First-principles data

MACE-MPA-0 (machine-learned potential) gives S$_{4}$SbSr in P-1 (remark: doubtful: it relaxed to a cell whose proportions differ from the given one's by over 8%) a bulk modulus of 25 GPa.
PBEsol gives Mn$_{2}$O$_{3}$ in R-3 (-1% biaxial strain in the (0001) plane) a lowest optical phonon at the zone centre (negative if imaginary) of -62.13 cm⁻¹.
HISS predicts that CoZn in Pmmn (on the lattice of PdZn) has a net moment of 0.90 μB/atom.
PET-OMAD-S (machine-learned potential) gives Ag$_{2}$PbS$_{4}$Sn in I222 (remark: doubtful: it relaxed to a cell whose proportions differ from the given one's by over 8%) a volume of 22.8 Å³/atom.
r2SCAN predicts that FrK2AgAu2Sb2 in C2/m has a volume of 33.0 Å³/atom.
PET-OMAD-S (machine-learned potential) predicts that BeHg$_{4}$S$_{5}$ in P3m1 has a bulk modulus of 60 GPa.
PBEsol gives Fe2CoMn3Ni2 in R3m (remark: doubtful) an energy of formation of 0.02 eV/atom.
MVS predicts that Co$_{4}$Ni$_{3}$ in I4/mmm has a density of states within about 0.2 eV of the Fermi level of 1.245 states/eV per atom, a spin polarisation near the Fermi level of -80.30 % and a largest spin moment on one atom of 1.950 μB.
M11-L gives BIr in Cmcm (+3% biaxial strain in the (010) plane) a density of states within about 0.2 eV of the Fermi level of 0.087 states/eV per atom.
HSE06 predicts that C$_{4}$MoSiW$_{2}$ in P3m1 (P3m1 order with 40% unlike pairs) has a calculated band gap of 0.00 eV.
PBEsol+DMFT predicts that CoHfNi$_{4}$ in F-43m has a calculated band gap of 0.00 eV.
HSE06 gives BaLa$_{2}$MnS$_{5}$ in I4/mcm (spins alternating (101) planes) a net moment of 0.00 μB/atom.
r2SCAN predicts that Ru$_{8}$W in I4/mmm (+1.5% shear strain between [001] and [110]) has a calculated band gap of 0.00 eV.
PET-MAD-S 1.6 (machine-learned potential) gives TaHfC2 in C2/m (remark: without LO-TO splitting) a top optical phonon of 659 cm-1.
HSE06 predicts that Cl$_{2}$MnO$_{2}$Sn$_{2}$ in C2/m (spins 120° spiral) has a net moment of 0.00 μB/atom.
RS-DDH predicts that CsNa$_{2}$SbSe$_{4}$ in I-42m has a calculated band gap of 3.01 eV.